Calculated properties

formula  system  method  remark  result
Si-terminated bare CoSi2(111) surface (outermost trilayer Si-Co-Si)  surface Co atom (bonded to 7 Si, and to C of the adsorbate; 0.4 Å below the adsorbate-free surface's top heavy atom) beside intact adsorbed CF2, θ = 0.91 nm⁻²  r2SCAN ΔSCF on r2SCAN+rVV10 geometries  its lab check passed, but had no case like this; at best metastable, as a reacted form is lower  core-level Co 2p3/2 binding-energy shift (relative to the substrate's own line) -0.03 eV; initial-state part of the Co 2p3/2 shift (relative to the substrate's own line) 0.09 eV; final-state (screening) part of the Co 2p3/2 shift (relative to the substrate's own line) -0.12 eV
bare Co(0001)  surface Co atom (bonded to 9 Co, and to O of the adsorbate; 0.1 Å above the adsorbate-free surface's top heavy atom; one of 6 alike) beside reacted O2 (split into 2 × O (on Co)), coverage 1.19 per nm²  r2SCAN ΔSCF on r2SCAN+rVV10 geometries  other products may be lower; about the mean of a spin-split line  core-level Co 2p3/2 binding-energy shift (relative to the substrate's own line) 0.03 eV; initial-state part of the Co 2p3/2 shift (relative to the substrate's own line) 0.01 eV; final-state (screening) part of the Co 2p3/2 shift (relative to the substrate's own line) 0.02 eV
clean (010) face of orthorhombic NiSi (Pnma, shortest axis b)  Co atom (bonded to 4 C, and to 2 Si and 2 Ni of the surface) of intact adsorbed CoCp(CO)2, θ = 0.89 nm⁻²  PBEsol ΔSCF on r2SCAN+rVV10 geometries  not checked against measurements; the thin slab distorts; the surface is metastable, as it has a lower form; partly dissociated, with a bond stretched by over 18%; a bond of the surface opens; less sure for a transition metal in a compound  core-level Co 2p3/2 binding-energy shift (relative to Co bonded to 7 C in gaseous CoCp(CO)2, after adding the adsorbate-free surface's work function) -2.87 eV
clean C54-TiSi2(001)  Co atom (in C5H5Co; bonded to 5 C, and to 2 Si and 2 Ti of the surface) of reacted CoCp(CO)2 (split into C5H5Co (on Si and Ti), CO (on Ti) and CO (on Si and Ti)), θ = 0.64 nm⁻²  RPBE ΔSCF on r2SCAN+rVV10 geometries  not checked against measurements; the thin slab distorts; the surface is metastable, as it has a lower form; other products may be lower; less sure for a transition metal in a compound  core-level Co 2p3/2 binding-energy shift (relative to Co bonded to 7 C in gaseous CoCp(CO)2, after adding the adsorbate-free surface's work function) -4.10 eV